Computed values

1. Si3Ge (P-4m2) with Al on 0.521% of the Si sites (1.9×10²⁰ cm⁻³), ordered alloy, periodic array of neutral dopants, site beside 2 Si and 2 Ge, at the undoped r2SCAN lattice, a competing form, moved to the site beside 4 Si, site symmetry -42m: r²SCAN (remark: not checked against measurements) ΔE with respect to the energetically preferred structure of site symmetry mm2 0.18 eV, average Al nearest-neighbor distance 2.420 Å, displacement of the Al atom from its ideal lattice site 0.00 Å
2. BAs (F-43m) with a substitutional oxygen concentration of 2.3×10²¹ cm⁻³ (6.25% of the arsenic sublattice), periodic array of neutral dopants, at the undoped r2SCAN lattice, a competing form, site symmetry 3m: r²SCAN (remark: not checked against measurements) ΔE with respect to the energetically preferred structure of site symmetry mm2 0.30 eV, average O nearest-neighbor distance 1.950 Å, length of the shortest bond to oxygen 1.662 Å, max. O NN distance 2.816 Å, displacement of the O atom from its ideal lattice site 0.51 Å, total magnetic moment per dopant 1 μ_B
3. 3C-SiC (F-43m) with O on 3.12% of the Si sites (1.5×10²¹ cm⁻³), periodic array of neutral dopants, at the undoped r2SCAN lattice, lowest competing form, site symmetry 3m: r²SCAN (remark: not checked against measurements) ΔE with respect to the energetically preferred structure of site symmetry mm2 0.43 eV, average O nearest-neighbor distance 2.003 Å, length of the shortest bond to oxygen 1.502 Å, max. O NN distance 2.170 Å, displacement of the O atom from its ideal lattice site 0.34 Å
4. Re-doped 2H-WSe2 (P63/mmc) with 2% of W sites substituted (3.2×10²⁰ cm⁻³), bulk layered crystal, periodic array of neutral dopants, at the undoped r2SCAN+rVV10 lattice, a competing form, site symmetry -6m2: r²SCAN+rVV10 (remark: not checked against measurements) ΔE with respect to the energetically preferred structure of site symmetry mm2 0.06 eV, average Re nearest-neighbor distance 2.516 Å, displacement of the Re atom from its ideal lattice site 0.00 Å